[r²SCAN shifted to the HSE06 gap] Ra2RuF8 [C2/m]: n_b(589 nm) = 1.53, principal index of refraction at λ = 589 nm with vibration direction 47° from c = 1.55, refractive index at 589 nm in a direction 27° from the a axis = 1.59
[r²SCAN shifted to the HSE06 gap] Cu3PuSe3 [R-3]: n_o(589 nm) = 3.55, refractive index at 589 nm for light polarized along c = 3.72
[r²SCAN shifted to the HSE06 gap+SOC] Rb2Pb2Te2S [C2/m, monoclinic]: refractive index at 589 nm in a direction 16° from the a axis = 2.46, n_b(589 nm) = 2.81, principal index of refraction at λ = 589 nm with vibration direction 46° from c = 2.96
[r²SCAN+rVV10 shifted to the HSE06 gap] Cu2ReCl6 [R-3]: n_o(589 nm) = 2.94, refractive index at 589 nm for light polarized along c = 2.35
[r²SCAN shifted to the HSE06 gap] Ga4Se3 [Pnnm, orthorhombic]: a-axis refractive index at 589 nm = 3.97, n_b(589 nm) = 3.97, refractive index at 589 nm for light polarized along c = 3.54
[r²SCAN shifted to the HSE06 gap+SOC] PbRhIO6 [P312, trigonal]: n_o(589 nm) = 2.50, refractive index at 589 nm for light polarized along c = 2.29
[r²SCAN+U+rVV10 shifted to the HSE06 gap] LiFe2Br6 [C2/c]: n_b(589 nm) = 0.09, n (λ = 589 nm, E nearly ⊥ ab) = 0.07, refractive index at 589 nm in a direction 7° from the a axis = 1.96
[r²SCAN shifted to the HSE06 gap] Ba2Ge [Pnma, orthorhombic]: a-axis refractive index at 589 nm = 3.37, n_b(589 nm) = 3.56, refractive index at 589 nm for light polarized along c = 3.60
[r²SCAN+rVV10 shifted to the HSE06 gap] K2ScHCl6 [C2/m]: n (λ = 589 nm, E nearly ⊥ ab) = 1.68, n_b(589 nm) = 1.71, refractive index at 589 nm in a direction 4° from the a axis = 1.82
[r²SCAN shifted to the HSE06 gap] BaU2O7 (barium diuranate) [I41/amd, tetragonal]: n_o(589 nm) = 2.18, refractive index at 589 nm for light polarized along c = 1.90
[r²SCAN shifted to the HSE06 gap] Nb2Ru3Ge2 [R3m, rhombohedral]: n_o(589 nm) = 6.96, refractive index at 589 nm for light polarized along c = 7.06
[r²SCAN+rVV10 shifted to the HSE06 gap] Rb4AgI2Br [P2/m, monoclinic]: refractive index at 589 nm in a direction 10° from the a axis = 1.96, principal index of refraction at λ = 589 nm with vibration direction 30° from c = 1.97, n_b(589 nm) = 2.11